Calculated properties

r2SCAN meta-GGA run on Fe₃MnPdPt, (110) film, film thickness ~8 Å, plane indexed on the ordered lattice (remark: doubtful) finished: work function = 4.82 eV
HSE06 hybrid DFT run on tetragonal Cu₂ZnSnS₄ (CZTS) in #112, In substitutional on Sn (In_Sn), site fraction 1/4 finished: calculated widest gap near the Fermi level = 1.318 eV, calculated gap between filled and empty levels = 0.000 eV
r2SCAN+SOC run on tetragonal InPt₂Y₂ in #127, (1 0 0) surface plane, thickness t = 15.4 Å (remark: doubtful) finished: density of states within about 0.2 eV of the Fermi level = 0.569 states/eV per atom
r2SCAN meta-GGA run on cubic HfIrMoZr in #216, (1 1 0) surface plane, thickness t = 6.9 Å finished: surface energy = 2.46 J/m2
DFT (PBEsol) run on Cs2ZnP2Se6 in P-1, Cl substituting for Se (site 1 of 6), 1 in 24 finished: calculated widest gap near the Fermi level = 1.117 eV, calculated gap between filled and empty levels = 0.277 eV
vdW-DF run on RbKLiAs in P21/m (remark: doubtful) finished: hole mass (harmonic mean over directions) = 3.951 m_e
rVV10 run on rhombohedral TaS₂ (tantalum disulfide) in #166 finished: elastic constant C33 = 53.19 GPa, elastic constant C44 = 5.85 GPa, Poisson's ratio (Hill average) = 0.290
DFT (PBEsol) run on trigonal CrMoN₄Ti₂ in #156, (112̄0) surface plane, thickness t = 7.0 Å finished: work function = 3.78 eV